Computed values

Compound, System, Functional, Remark, Result
reaction Mo(N(CH3)2)4* + O* → Mo(CH3NCH2)(N(CH3)2)3* + OH* on Mo(321) precovered with 10.8 O per nm², surface cell area 1.67 nm², rev-vdW-DF2, "the layer rearranges into a higher form than its reference, and a lower one may exist", "dTS(C-H), breaking bond 1.59 Å; transition-state H–O distance for the bond being formed 1.13 Å; magnitude of the imaginary frequency at the transition state in the rigid-slab approximation 848 cm^-1; q_ads(TS), net Bader charge -0.83 e; ZPE difference between transition state and initial state -0.17 eV"
CH₃NH(ads) → CH₂NH(ads) + H(ads) on RuAl(110) with mixed Al/Ru termination, -, rev-vdW-DF2, -, "dTS(C-H), breaking bond 1.54 Å; magnitude of the imaginary frequency at the transition state in the rigid-slab approximation 842 cm^-1; q_ads(TS), net Bader charge -0.78 e; ZPE difference between transition state and initial state -0.16 eV"
reaction Co(acac)2* → Co(CH3C(O)CHC(CH2)O)(acac)* + H* on Si-terminated CoSi2(111) precovered with 2.7 N(CH3)2 per nm², "1.49 nm² cell, acac: acetylacetonate", rev-vdW-DF2, -, "dTS(C-H), breaking bond 1.61 Å; magnitude of the imaginary frequency at the transition state in the rigid-slab approximation 1017 cm^-1; q_ads(TS), net Bader charge -1.07 e; ZPE difference between transition state and initial state -0.16 eV"
(CH₃)₃CNH₂(ads) → CH₃C(CH₂)(CH₃)NH₂(ads) + H(ads) on Ir(111) with 1.9 nm⁻² of preadsorbed hexafluoroacetylacetonate, "1.61 nm² cell, hfac: hexafluoroacetylacetonate", rev-vdW-DF2, -, "dTS(C-H), breaking bond 1.52 Å; magnitude of the imaginary frequency at the transition state in the rigid-slab approximation 793 cm^-1; q_ads(TS), net Bader charge 0.41 e; ZPE difference between transition state and initial state -0.12 eV"